First-principles data

PBEsol predicts that rhombohedral MnGeO3 (space group No. 148) (with the lattice vectors of MnSnO3) has an average nearest-neighbor distance ⟨d_NN⟩ of 2.020 Å and an average distance from the Ge site to its 6 nearest neighbors of 1.999 Å.
LDA gives rhombohedral TiCrC2 (space group No. 166) (+0.5% biaxial strain parallel to (0001)) a N(E) within ~0.2 eV of E_F of 0.509 states/eV per atom and a mean Fermi velocity ⟨v_F⟩ of 2.795 10⁵ m/s.